Computed values

r2SCAN+rVV10 run on Ca₅YSe₆ (No. 12) finished: formation energy from the elements = -2.28 eV per atom
r2SCAN+rVV10 run on C₁₁H₉Cl₂N₃O (No. 2) finished: formation energy from the elements = -0.09 eV per atom
r2SCAN run on Re₂P (No. 62) finished: formation energy from the elements = -0.31 eV per atom
r2SCAN+rVV10 run on LiSr2PaS5 (Cmc21) finished: formation energy from the elements = -2.05 eV per atom